Simulation summary

crystal & symmetry & theory & remark & formation energy [eV/atom] \\
\hline
Ag3TeO3F3 & R3, no. 146 & SevenNet-0 (machine-learned potential) & doubtful: it relaxed to a cell whose proportions differ from the given one's by over 8% & -0.97 \\